{"formula": "Zn(C2H5)* + H* → Zn* + C2H6* on the Ir(111) surface", "xc": "harmonic transition-state theory on optB88-vdW//rev-vdW-DF2", "remark": "the same calculation in rev-vdW-DF2 missed its lab check on barriers", "log10 of the forward rate constant in s⁻¹ at 200 °C, per site at unit coverages": 1.2, "log10 of the forward rate constant in s⁻¹ at 300 °C, per site at unit coverages": 3.1, "log10 of the forward rate constant in s⁻¹ at 400 °C, per site at unit coverages": 4.5, "log10 of the reverse rate constant in s⁻¹ at 300 °C, per site at unit coverages": 2.8}
{"formula": "the gas-phase protolysis MoCl5 + N2H4 → Mo(NH2NH)Cl4 + HCl", "xc": "transition-state theory with Eckart tunneling on ωB97M-V//ωB97X-D3(BJ)", "remark": "this method missed its lab check on rates; overstated, as the saddle lies below the reactants", "base-10 logarithm of the high-pressure-limit probability of reaction per collision at 100 °C": -1.6, "base-10 logarithm of the high-pressure-limit probability of reaction per collision at 200 °C": -2.5, "base-10 logarithm of the high-pressure-limit probability of reaction per collision at 300 °C": -3.0, "base-10 logarithm of the high-pressure-limit probability of reaction per collision at 400 °C": -3.4}
{"formula": "Ru", "sg": "P63/mmc", "case": "free-standing 2.99 nm thick (0001) film, 14 atomic layers, 300 K, current along [1-100]", "xc": "PBEsol on rescaled r²SCAN geometries", "remark": "not checked against measurements", "ballistic conductance per unit width [G₀/nm]": 56.7, "Sharvin conductance per unit cross section GSh/A [×10¹⁵ S/m²]": 1.48, "ballistic conductance per area normalized to the bulk value": 1.04, "conductivity ratio σ/σ_bulk assuming equal, constant relaxation times": 0.924}
{"formula": "COOH* → CO* + OH* on TaN(10-11) (ε phase, N-term.)", "xc": "RPBE//rev-vdW-DF2", "reaction barrier measured from the adsorbed reactant [eV]": 0.74}
{"formula": "sinoite (disilicon dinitride oxide)", "case": "(V_O + F_O) complex, charge -1, atom: N with 3 Si at 1.72 to 1.93 Å, 2.6 Å from the defect", "xc": "HSE06 ΔSCF on r²SCAN geometries", "remark": "such values missed their lab check", "N 1s core-level binding energy shift from the defect-free crystal [eV]": -1.46}
{"formula": "an isolated pair of neutral S and Cd atoms", "case": "lowest electronic state found, head-on collision, by centre-of-mass energy", "xc": "scalar-relativistic PBE0", "remark": "not checked against measurements", "distance of closest approach at 1000 eV [angstrom]": 0.562, "distance of closest approach at 3000 eV [angstrom]": 0.3819}
{"formula": "amorphous Ga-Zn oxide (Ga:Zn = 5:1)", "case": "O atom (of those within 4 Å) whose 1s level changes most at interstitial H (charge -1)", "xc": "HSE06 on r²SCAN geometries", "remark": "such values missed their lab check; a learned potential made the glass; some sites include a lasting rearrangement of the glass; most sites probably have a lower form", "mean abs(C_Q) of ¹⁷O over 8 sites [MHz]": 5.23, "min abs(C_Q) of ¹⁷O over 8 sites [MHz]": 3.07, "¹⁷O C_Q magnitude (max of 8 sites) [MHz]": 6.01, "1σ variation over 8 sites in the unsigned ¹⁷O NMR quadrupolar coupling C_Q [MHz]": 0.97, "mean magnitude of the ¹⁷O quadrupolar coupling constant C_Q over the 3 sites coordinated by 2 Ga and 1 Zn [MHz]": 4.67, "size of the quadrupole coupling C_Q of ¹⁷O (mean over the 5 sites where it's bonded to 3 Ga) [MHz]": 5.56}
{"formula": "gaseous IrF2(OH)", "case": "name: difluoro(hydroxo)iridium", "xc": "ωB97M-V//ωB97X-D3(BJ)", "electronic energy of the singlet state with respect to the triplet state [eV]": 0.15}
{"formula": "gaseous FeH(CO)", "case": "name: carbonylhydridoiron", "xc": "ωB97X-D3(BJ)", "Hirshfeld charge of the iron atom [e]": 0.27, "Hirshfeld charge of the hydrogen atom [e]": -0.21, "net Hirshfeld charge on coordinated CO [e]": -0.06, "integrated spin density on the Fe atom (Hirshfeld partitioning)": 3.20, "integrated spin density on the H atom (Hirshfeld partitioning)": -0.02, "Hirshfeld Nα − Nβ for the carbonyl ligand": -0.18}
{"formula": "tantalum metal", "sg": "Im-3m, #229", "case": "uniaxial tension along [100] superimposed on a constant hydrostatic tensile stress of 2 GPa, other stress components relaxed, stress and strain relative to the hydrostatic state", "xc": "PBEsol", "remark": "not checked against measurements", "ideal strength in tension (first peak of the true stress vs. strain curve) [GPa]": 14.6, "engineering strain corresponding to the ideal tensile strength [%]": 16.7}
{"formula": "Ta_Cu in CuAl2(001) (θ phase, Al-terminated, site depth 1.0 Å)", "xc": "r²SCAN+rVV10 on rescaled rev-vdW-DF2 geometries", "remark": "the same calculation in rev-vdW-DF2 missed its lab check on pure metals; reference state: a whole plane shifted sideways, so it may depend on the slab's size", "E_segr from a like site at 3.5 Å depth to this site (negative if exothermic) [eV]": -0.87}
{"formula": "gas-phase reaction Hf(OEt)4 → Hf(OH)(OEt)3 + C2H4", "xc": "CCSD(T)//PBE0-D3(BJ)", "remark": "not checked against measurements", "298 K reaction enthalpy [kJ/mol]": 58.6}
{"formula": "gas-phase reaction e + InH2(OH) → OH⁺ + InH2 + 2e", "xc": "ωB97M-V//ωB97X-D3(BJ)", "remark": "not checked against measurements", "thermodynamic energy threshold E_thr at 0 K [eV]": 16.90}
{"formula": "electron-attachment-induced cleavage of vapor-phase HfCl2(NH2)2 into neutral HfCl(NH2)2 and the atomic chlorine anion", "xc": "ωB97M-V//ωB97X-D3(BJ)", "remark": "not checked against measurements", "thermodynamic energy threshold E_thr at 0 K [eV]": 1.82}
{"formula": "NiZr2As2", "sg": "P63/mmc, #194", "case": "cell and coordinates from the r²SCAN meta-GGA", "xc": "PBEsol + Boltzmann transport with a constant mean free path", "remark": "the same calculation in r2SCAN missed its lab check", "apparent carrier concentration from the magnitude of the mean Hall coefficient at 295 K [×10²² cm⁻³]": 0.213, "μH/λ at 295 K (mean free path λ in nm) [cm2/V·s]": 6.42}
{"formula": "breaking of the Si-O bond in a cluster model of SiO2, Si(OH)3-OSiH3, by H3PO4 with H3O⁺ participation in the aqueous phase", "case": "1 M pre-complexed etchant, +3 explicit H2O, associative route", "xc": "LC-ωPBE-D3(BJ)/SMD//B3LYP-D4", "remark": "this method missed its lab check; a lower path may exist", "activation free energy at 25 °C (largest rise from the reactants or any earlier minimum) [kJ/mol]": 63.8, "log10 of the per-bond transition state theory rate in s⁻¹ at 25 °C with 1 M preformed etchant complex": 1.6}
{"formula": "the reaction SiH4* + I* → SiH3* + HI* on Si-terminated Mo3Si(110)", "xc": "rev-vdW-DF2", "Si–H distance in the transition state, breaking bond [angstrom]": 4.40, "r(H···I) of the newly forming bond in the transition structure [angstrom]": 1.64, "imaginary frequency of the transition state (magnitude, rigid slab) [1/cm]": 141, "net QTAIM charge on the adsorbate in the transition state [e]": -0.13, "ZPE(TS) − ZPE(reactant state) [eV]": -0.06}
{"formula": "amorphous In-Ga-O with In:Ga = 1:1", "case": "Ga atom (neighbours O at 1.81, 1.84 and 1.92 Å; H at 1.60 Å; nearest metal Ga at 2.93 Å; 1.6 Å from the defect) at an O vacancy holding two H (charge 0; as two H on metals; the missing O was bonded to 1 In and 2 Ga; nearest metals Ga at 1.8 Å, In at 2.1 Å, Ga at 2.9 Å, Ga at 3.0 Å and Ga at 3.3 Å)", "xc": "HSE06 ΔSCF on r²SCAN geometries", "remark": "not checked against measurements; a learned potential made the glass; includes a lasting rearrangement of the glass", "Ga 2p chemical shift in binding energy, referenced to the average of all Ga sites in the defect-free film [eV]": -0.33}
{"formula": "palladium", "sg": "Fm-3m, #225", "case": "under uniaxial tension along [110], all other stress components relaxed", "xc": "r2SCAN", "remark": "a lower, probably false magnetic state was set aside; run without spin, though a magnetic state lies lower at the highest stress", "ε_trans (⊥ load, ⊥ [001]) at ε_axial = +12.5% [%]": 2.2}
{"formula": "the aqueous cleavage of the Sn-O bond of Sn(OH)3-OGa(OH)2(H2O) (a cluster model of an oxide of In, Ga, Zn or Sn, such as IGZO or ITO) by H3PO4", "case": "3 further explicit waters, etchant at 1 mol/L, an alternative to the lowest path found, a path on which the metal first binds the new group", "xc": "ωB97M-V/C-PCM//B3LYP-D4", "remark": "this method missed its lab check; the metal has fewer neighbors than in many solids, so may react far more easily than its film; the metal may hold too few waters; ωB97M-V's barriers on metals are below measured ones; forms with a further bridge, which can be much lower, were left out", "activation free energy at 25 °C (largest rise from the reactants or any earlier minimum) [kJ/mol]": 92.0}
{"formula": "beta-trisilicon tetranitride", "case": "point defect C_N, threefold-axis N site (2c), charge state 0, 1 unpaired spin, defect density 1 × 10^20 cm^-3", "xc": "PBEsol (partly with r²SCAN force constants) + T-matrix and Boltzmann transport", "remark": "the same calculation in r2SCAN missed its lab check; leaves out scattering by the defect's spin or reorientation; this method makes the pure crystal's conductivity far too high", "in-plane (⊥ c) lattice thermal conductivity at 300 K [W m⁻¹ K⁻¹]": 100, "κL ∥ c at 300 K [W m⁻¹ K⁻¹]": 223}
{"formula": "Mg–Y pair (neutral atoms, isolated)", "case": "lowest-energy state found, with respect to the isolated atoms", "xc": "scalar-relativistic LDA", "remark": "not checked against measurements", "interaction energy ΔE_int at 0.2 Å [eV]": 8843.9, "interaction energy ΔE_int at 0.25 Å [eV]": 5499.6, "interaction energy ΔE_int at 0.3 Å [eV]": 3582.9, "interaction energy ΔE_int at 0.35 Å [eV]": 2446.9, "interaction energy ΔE_int at 0.4 Å [eV]": 1745.7, "interaction energy ΔE_int at 0.45 Å [eV]": 1289.0}
{"formula": "amorphous In-Zn-O with In:Zn = 1:1", "case": "O atom (bonded to 3 In and 1 Zn; 2.80 Å from the defect) at an O vacancy (charge +2; the missing O was bonded to 2 In and 1 Zn; nearest metals In at 2.0 Å, In at 2.1 Å, Zn at 2.8 Å, Zn at 3.3 Å and Zn at 3.5 Å)", "xc": "r2SCAN", "remark": "such values missed their lab check; a learned potential made the glass", "¹⁷O quadrupole coupling constant (C_Q) [MHz]": 4.02, "quadrupolar asymmetry": 0.73}
{"formula": "TiN(100) (clean surface)", "case": "reaction Ru(EtCp)2 → C14H17Ru* + H* (by C-H scission, on the surface's metal atoms; Ru(EtCp)2 = bis(ethylcyclopentadienyl)ruthenium) at a full inhibitor layer of N,N-dimethylaniline (bound by PhNMe2 → C8H10N* + ½ H2; 2.2 per nm²), supercell area 1.78 nm², p_gas = 10 Pa", "xc": "transition-state theory on rev-vdW-DF2//r²SCAN+rVV10", "remark": "not checked against measurements; a higher saddle may lie on the way; assumes that the H is carried off; its electronic state is in doubt; with estimated vibrations", "log10 of net reaction events per site per second at 150 °C, disregarding competing reactions": -30.5, "log10 of net reaction events per site per second at 250 °C, disregarding competing reactions": -24.9, "log10 of net reaction events per site per second at 350 °C, disregarding competing reactions": -21.0}
{"formula": "gaseous CoCl(tmeda)", "case": "name: chloro(tetramethylethylenediamine)cobalt", "xc": "ωB97M-V//ωB97X-D3(BJ)", "remark": "not checked against measurements", "adiabatic ionization potential [eV]": 5.49}
{"formula": "amorphous multicomponent oxide with In, Ga and Zn cations in a mole ratio of 3:1:2", "case": "O atom (bonded to 2 In and 1 Ga; 2.92 Å from the defect) at an O vacancy holding one H (charge +1; as H on metal; the missing O was bonded to 2 In, 1 Ga and 1 Zn; nearest metals Zn at 1.8 Å, In at 2.0 Å, In at 2.1 Å, Ga at 2.8 Å and Ga at 3.5 Å)", "xc": "HSE06 on r²SCAN geometries", "remark": "such values missed their lab check; a learned potential made the glass", "¹⁷O quadrupole coupling constant (C_Q) [MHz]": 4.86}
{"formula": "amorphous multicomponent oxide with In, Ga and Zn cations in a mole ratio of 4:2:3", "case": "O atom (bonded to 3 In; 3.61 Å from the defect) at interstitial H (charge -1; as H on metal; nearest metals In at 1.9 Å, In at 2.1 Å, In at 3.0 Å, Zn at 3.3 Å and Ga at 3.6 Å)", "xc": "LAK on r²SCAN geometries", "remark": "such values missed their lab check; a learned potential made the glass; usually not the lowest form at this charge", "¹⁷O quadrupole coupling constant (C_Q) [MHz]": 5.29}
{"formula": "bare (111)-oriented copper surface", "case": "surface Cu atom (bonded to 9 Cu, and to O of the adsorbate; 0.1 Å above the adsorbate-free surface's top heavy atom; one of 5 alike) beside reacted Ge(OMe)4 (split into C3H9GeO3 (on Cu) and CH3O (on Cu)), θ = 1.14 nm⁻²", "xc": "r²SCAN+rVV10", "remark": "other products may be lower", "shortest Cu-Cu bond distance [angstrom]": 2.48, "d_max(Cu–Cu) [angstrom]": 2.65, "copper–oxygen bond distance to the adsorbate [angstrom]": 2.14}
{"formula": "homogeneous gas-phase protolytic reaction between SnCl4 and HI producing SnCl3I and HCl", "xc": "CCSD(T)//ωB97X-D3(BJ)", "remark": "the same calculation in ωB97M-V missed its lab check on activation energies; its basis overbinds saddles with such heavy atoms, so the barrier is probably too low", "enthalpy barrier at 298 K with respect to the free reactants on the singlet potential energy surface [kJ/mol]": 76.0}
{"formula": "defect of charge +2 consisting of holes self-trapped as a peroxide in an amorphous oxide of indium, gallium and zinc in the atomic ratio 1:4:1", "case": "location: within a few Å of O (VBM site), original bonds: Ga 1.86 Å, Zn 2.01 Å, Zn 2.03 Å, Zn 2.19 Å", "xc": "HSE06", "remark": "a learned potential made the glass; not checked against measurements, and a related check on crystals missed; one site in one model", "(+2/0) defect level below the bottom of the conduction band [eV]": 2.04, "(+2/0) defect level above the top of the valence band [eV]": 0.95}
{"formula": "scandium trialuminide", "sg": "Pm-3m, #221", "case": "(111) superlattice intrinsic stacking fault, displacement vector 1/3[-1-12]", "xc": "r2SCAN", "remark": "this method missed its lab check", "planar fault energy [mJ/m²]": 224}
{"formula": "gaseous ScHEt2⁺", "case": "doublet, cation of: diethylhydridoscandium", "xc": "ωB97X-D3(BJ)", "vibrational zero-point energy [eV]": 3.554}